Calculated properties

Calculations on Pca2₁ Hf₀.₇₅Zr₀.₂₅O₂ with 6.25% Ca on cation sites, compensated by vacancies on 3.12% of O sites (zero stress, single Hf₂₃Zr₇Ca₂O₆₂ SQS, homogeneous polarization switching via Pbcm, O ions crossing the cation planes) with DFT-LDA (remark: not checked against measurements) yield a ferroelectric switching barrier of 146.8 meV per formula unit, an energy of the switched state relative to the initial state, with the dopant sites unchanged of -3.0 meV per formula unit and a half the switched polarization along c of 64.3 μC cm⁻². With r2SCAN+rVV10, we obtain for vacancy-compensated Sr-doped Hf₀.₅Zr₀.₅O₂ in the antipolar Pbca structure, 3.12% Sr on cation sites, 1.56% V_O on O sites (-3% biaxial strain relative to the polar phase's (111) plane, lowest-energy orientation for this phase, one Zr₁₆Hf₁₅SrO₆₃ SQS cell) an effective coordination number of O of 3.4 and an average length of bonds to O of 2.118 Å. Calculations on one C_Ti substitutional defect at 2.2 Å depth under the TiN(100) surface (off-site relaxation of C) with rev-vdW-DF2 (remark: metastable, as a structure with a displaced host atom lies over 1 eV lower) yield a nearest-neighbor C–Ti distance of 2.35 Å. With HSE06-D3(BJ)//r2SCAN+rVV10, we obtain for the reaction Cl* + H* → HCl(g) (recombinative desorption) at two bonded surface atoms (In-Cl and N-H) on otherwise bare InN(10-10) (A = 1.61 nm² per surface cell) (remark: not checked against measurements) an energy of reaction to the separated products of 3.40 eV, an E_rxn, adsorbed final state, no desorption of 2.91 eV and a desorption energy of the gaseous product of 0.48 eV. Calculations on one triplet O2 molecule in amorphous phase of Zr₂Al₂O₇ (at the saddle point of the hop through one cell's limiting aperture, centered 1.18 Å from the closest atom of the undeformed glass, nearest contact O–Al 1.89 Å) with r2SCAN+rVV10 (remark: a learned potential made the glass; bonds of the glass change; the search can miss sites where the gas takes an electron or reacts; for the intact gas, which may also react with the glass; the gas is partly an ion, which semilocal DFT favours; some of the gas's spin passes to the glass; a lower path may be missing) yield a highest harmonic frequency from the guest-only partial Hessian of 1230 cm^-1, a harmonic wavenumber ν̃ of the 2nd highest guest mode in a rigid glass matrix of 500 cm^-1, a 3rd highest harmonic frequency of the guest (host atoms fixed) of 410 cm^-1, a 4th largest harmonic wavenumber of the guest species with the host immobilized of 340 cm^-1 and a 5th largest harmonic wavenumber of the guest species with the host immobilized of 300 cm^-1. With harmonic transition-state theory on RPBE//rev-vdW-DF2, we obtain for the reaction SiH2N(C(CH3)(NCH3))(CH3)* → Me-amd* + SiH2* on Co/Si-terminated CoSi2(110) (Me-amd: N,N'-dimethylacetamidinate) a log10 kf(200 °C) in s⁻¹ of 9.9, a log10 kf(300 °C) in s⁻¹ of 10.5, a log10 kf(400 °C) in s⁻¹ of 11.0 and a lg(k_rev/s⁻¹) at 300 °C, site-normalised, unit coverages of 5.2. Calculations on the reaction I* + H* → HI(g) (recombinative desorption) at facing atoms of two dimer rows (Ge-I and Ge-H) on Si(001) 2×1 surface without co-adsorbates (A = 2.36 nm² per surface cell) with RPBE//r2SCAN+rVV10 (remark: not checked against measurements; a state with two lone dangling bonds may have a lower, spin-polarized form) yield an energy of reaction to the separated products of 1.20 eV. Calculations on Pca2₁ ZrO₂ with Sc on 12.5% and Mo on 6.25% of the cation sites (fully relaxed, one Zr₂₆Sc₄Mo₂O₆₄ SQS, lowest unconstrained polarization switching pathway found for 32 f.u.) with DFT (PBEsol) (remark: not checked against measurements) yield a ferroelectric switching barrier of 14.8 meV per formula unit. Calculations on interstitial K in α-quartz SiO₂ [#154] (charge 0, spin 1/2, about C1 symmetry, nucleus: Si with 4 O at 1.68 to 1.75 Å, with the most spin) with r2SCAN on HSE06 geometries (remark: this charge is never the stable one; the isotropic part lacks core polarization) yield a Si-29 contact hyperfine constant of -1150 MHz and an anisotropic HF interaction constant b for ²⁹Si (defined by A∥ = a + 2b) of -42.9 MHz. With ωB97M-V//ωB97X-D3(BJ), we obtain for the gas-phase ion-pair formation e⁻ + Se(OH)(OtBu) → Se(OtBu)⁺ + OH⁻ + e⁻ (remark: not checked against measurements) a thermochemical threshold at 0 K of 9.35 eV. With ωB97M-V//ωB97X-D3(BJ) (ωB97X-V for some structures), we obtain for the reactant complex of the gas-phase ligand exchange Ni(tmeda)Cl2 + SiH2I2 → Ni(tmeda)ClI + SiH2ClI (triplet; tmeda: tetramethylethylenediamine) (remark: not checked against measurements) a ΔH(298 K) relative to separated reactants of -32.4 kJ/mol. Calculations on Pca2₁ HfO₂ with Y on 12.5% and Mo on 6.25% of the cation sites (no applied stress, one quasirandom Hf₂₆Y₄Mo₂O₆₄ supercell, single-domain homogeneous reversal by way of the T phase (P4_2/nmc)) with r2SCAN+rVV10 yield a mean anion displacement between the two polarization states, relative to the cations of 0.531 Å and an effective charge of an anion over its travel of -1.94 e. With r2SCAN meta-GGA, we obtain for decohesion at a (100) layer of silicon atoms substituting for germanium in Ge [#227] (1.55 Si atoms/nm² (1 per 4 primitive surface cells), charge-neutral supercell, cleaved between atomic layers 1.42 Å apart) a largest magnetic moment on any atom after complete rigid separation of 0.09 μB. Calculations on thermal ALD of TiSi2 on Si/Ti-terminated C54-TiSi2(131) (axes a < b < c) from Ti(CH3)2Cp2, then SiH2Cl2 (doses: 10 Pa for 2 s then 100 Pa for 10 s, with 5 s purges) with a mean-field microkinetic model on RPBE//rev-vdW-DF2 (worse than guessing on published processes) (remark: this model missed its lab check; the model has no sink for the precursor's carbon, so any that stays limits growth; saturation is unsure, as dense layers rebuild the surface; no growth of TiSi2, with solid SiC favoured; that may be false, as this functional puts deposition too far uphill) yield a net per-cycle Si growth at 100 °C of 0.00 atoms/nm², a net per-cycle Ti growth at 100 °C of 0.00 atoms/nm², a net per-cycle Si growth at 200 °C of 0.00 atoms/nm², a net per-cycle Ti growth at 200 °C of 0.00 atoms/nm², a net per-cycle Si growth at 400 °C of 0.00 atoms/nm² and a net per-cycle Ti growth at 400 °C of 0.00 atoms/nm². With PBEsol ΔSCF on r2SCAN geometries, we obtain for a B-on-C substitution adjacent to an Al-on-Si substitution in 4H-SiC [#186] (4H polytype, charge 0, on the C site with 4 Si at 1.89 Å and the Si site with 4 C at 1.89 to 1.90 Å, atom: Si with 3 C at 1.87 to 1.93 Å and 1 B at 1.93 Å, 1.9 Å from the defect) (remark: such values missed their lab check; the frozen core may make Si's shifts 10 to 20% too large) a silicon 2p core-electron binding energy minus its value at the same site in the defect-free lattice of -0.48 eV and a ΔEB(Si 2p) relative to the perfect-crystal Si site average of -0.46 eV. With PBEsol at r2SCAN's lattice, we obtain for C on O's site next to Y on Al's site in alpha-Al2O3 [R-3c] (charge +3, C1 symmetry, local vibrational mode: the highest of 2, mainly a stretch of O-C) (remark: its lab check passed, but had no case like this) a ν_harm of 1105 cm^-1. Calculations on the reaction N(surface) + 3 HF(g) → 3 F(surface) + NH3(g) on initially bare ZrN(100) after substitution of 2.4 N per nm², each by 3 F (surface area of 0.84 nm² per cell) with r2SCAN+rVV10 (remark: not checked against measurements) yield an average reaction energy from zero to this coverage of -4.72 eV and an interval-averaged reaction energy (coverage from 1.2/nm² to the current coverage) of -4.77 eV. With RPBE//rev-vdW-DF2, we obtain for N₂O* dissociation into N₂* + O* on the Rh(111) surface at an acac coverage of 1.9 nm⁻² (1.57 nm² cell, acac: acetylacetonate) (remark: the clean surface's cell may differ in width) an ETS(covered) − ETS(clean), both relative to the gas phase of 0.13 eV. With PBEsol ΔSCF on r2SCAN+rVV10 geometries, we obtain for an N atom (bonded to 2 C and Si, and to W of the surface; one of 3 alike) of intact adsorbed SiH(NMe2)3 on bare W(110) surface (surface concentration Γ = 0.88 nm⁻²) (remark: not checked against measurements; at best metastable, as a reacted form is lower) a work-function-corrected N 1s BE shift (adsorbate-free surface Φ added) relative to N coordinated to 2 C and one Si in tris(dimethylamino)silane (TDMAS) vapor of 0.43 eV. Calculations on a P-on-Si substitution adjacent to a B-on-Si substitution in hafnon (HfSiO₄) (charge 0, Cs symmetry, local vibrational mode: the 6th highest of 6, mostly of atoms other than the defect's P and B, in a phonon gap) with r2SCAN meta-GGA yield a highest single-atom kinetic energy fraction of the mode among 4 O neighbors at 1.51 Å from the defect B atom of 0.24, a proportion of the vibrational mode's kinetic energy carried by an O neighbour 1.51 Å away from the B of the defect (2nd greatest share of 4 such neighbours) of 0.21, a kinetic energy distribution (KED) fraction for the 3rd most contributing of 4 O atoms located 1.51 Å from the defect B of 0.21 and a mode kinetic energy fraction on the 4th largest contributor of the 4 O neighbours 1.51 Å from the defect's B of 0.18. With optB86b-vdW, we obtain for a bilayer of GaSe-type Ga2SSe (S-Ga-Ga-Se from the bottom) on H-MoTe2 in AbA CbbC stacking (stacking order: bottom → top, anions: uppercase, in-plane lattices: strained to match) (remark: not checked against measurements) a valence band edge referenced to the upper vacuum level of -4.885 eV and a conduction band minimum relative to the top vacuum level of -3.914 eV. With r2SCAN+rVV10//rev-vdW-DF2, we obtain for CH₃CHO adsorbed on the (100) facet of NiAl with Al as the terminating layer (remark: the same calculation in rev-vdW-DF2 missed its lab check) an adsorbate binding energy (negative = attractive) of -2.68 eV and a formation energy referenced to gas-phase CH₄, H₂O and H₂ of 0.19 eV. Calculations on P diffusing interstitially in Ni₂Al₃ [#164] (resting configuration: P on an Al site, Al pushed out, highest-energy saddle for in-plane (001) diffusion, P bonded to 3 Ni and 6 Al, Al atoms shifted from lattice positions) with r2SCAN meta-GGA yield a net Bader charge of phosphorus of -1.51 e and a P Bader volume of 19.6 Å^3. With r2SCAN+rVV10//rev-vdW-DF2, we obtain for CH2CH2OH adsorbed on Ru(0001) precovered with 1.3 dmbd per nm² (1.59 nm² cell, dmbd: 2,3-dimethylbutadiene) (remark: the same calculation in rev-vdW-DF2 missed its lab check on clean surfaces; the clean surface's cell may differ in width) a change in adsorption energy relative to the clean surface (positive = weaker binding) of 0.28 eV. Calculations on the reaction Al-O + HF → Al-F + H-O of one molecule with one Al-O bond in amorphous phase of MgAl₂O₄ (at one 1.76 Å bond picked for a low transition state, with the attacked Al bonded to 4 O, and the leaving O to 2 Al and 1 Mg at angles of 109° and 151° to the bond, at the transition state) with r2SCAN+rVV10 (remark: a learned potential made the glass; other bonds change too; the attacked bond doesn't fully break; a higher saddle may lie on the way) yield a net atomic charge on the attacked Al (Bader) of 2.49 e, a Bader charge of the leaving oxygen of -1.58 e, a q_Bader(F of the molecule) of -0.85 e and an AIM charge on the hydrogen atom being transferred of 0.68 e. Calculations on an O atom (in CHO; bonded to C, and to Si of the surface) of reacted HCOOH (split into OH (on Si) and CHO (on N and Si)) on bare (0001)-oriented β-Si₃N₄ surface (surface concentration Γ = 0.67 nm⁻²) with PBEsol ΔSCF on r2SCAN+rVV10 geometries (remark: its lab check passed, but had no case like this; the surface is metastable, as it has a lower form; other products may be lower; less sure, as electrons probably drifted into a level that the hole pulls down) yield an O 1s BE (vs. E_vac of the adsorbate-free surface, one-point calibration to experiment) of 539.07 eV. With RPBE on r2SCAN+rVV10 geometries, we obtain for a zero-bias junction of FE Hf₀.₅Zr₀.₅O₂(001) (Pca2_1) with Ti-terminated TiN(111) on both sides (8 cation planes thick, ordered alloy, rock-salt TiN strained to the film, abrupt single-domain model, polarization relative to cubic fluorite, Ta in place of the metal of the electrode's first plane at the top interface, polarized away from the top interface) (remark: not checked against measurements; the film became distorted at an interface) an out-of-plane E-field in the film (negative if depolarizing) of -3.0 MV/cm. Calculations on a Ga atom (neighbours O at 1.84, 1.87 and 1.87 Å; H at 1.62 Å; nearest metal Ga at 2.78 Å; 1.62 Å from the defect) at an O vacancy holding one H (charge +1; as H on metal; the missing O was bonded to 1 In and 2 Ga; nearest metals Ga at 1.9 Å, Ga at 2.1 Å, In at 2.2 Å, Ga at 3.6 Å and Ga at 3.6 Å) in In-Ga-O in the amorphous phase (In:Ga at. ratio 1:5) with r2SCAN meta-GGA (remark: such values missed their lab check; a learned potential made the glass) yield a ⁷¹Ga quadrupolar coupling constant C_Q of -13.1 MHz and an EFG asymmetry parameter η of 0.85. Calculations on an O atom (bonded to 1 In, 1 Ga and 2 Zn; 3.19 Å from the defect) at an O vacancy holding one H (charge +1; as H on metal; the missing O was bonded to 3 In and 1 Zn; nearest metals In at 2.0 Å, Zn at 2.3 Å, In at 2.4 Å, In at 2.5 Å and Zn at 2.8 Å) in a-InGaZnO (In:Ga:Zn = 2:1:3) with LAK on r2SCAN geometries (remark: such values missed their lab check; a learned potential made the glass; the sign means little, as η is near 1) yield a ¹⁷O quadrupole coupling constant (C_Q) of 2.77 MHz. Calculations on an O vacancy defect adjacent to a C-on-O substitution in ferroelectric orthorhombic HfO₂ (charge +3, spin 1/2, on the O site with 3 Hf at a mean 2.10 Å and the O site with 4 Hf at a mean 2.18 Å, about C1 symmetry, nucleus: C with 1 O at 1.40 Å and 3 Hf at 2.20 to 2.50 Å, part of the defect and with the most spin) with HSE06 hybrid DFT (remark: the electron may be partly the host's own) yield an A(¹³C) principal value (smallest in magnitude) of 1.66 MHz, an A(¹³C) principal value (second largest in magnitude) of -5.89 MHz, a largest-magnitude principal component of the carbon-13 HFC tensor of 183 MHz and a core-polarization contribution to the ¹³C isotropic hyperfine coupling constant of -71.8 MHz. Calculations on gaseous ScH(NHMe)2 (name: hydridobis(methylamido)scandium) with G0W0@ωB97X-D3(BJ)//ωB97X-D3(BJ) (remark: not checked against measurements) yield a binding energy of occupied level 13 counted down from the HOMO, degenerate levels counted once of 38.2 eV. Calculations on gaseous Mo(PH2)Cl3 with PW6B95-D3(BJ)//ωB97X-D3(BJ) (remark: the singlet is spin-contaminated, so the true gap may be twice this) yield a singlet energy relative to the triplet of 31.9 kJ/mol.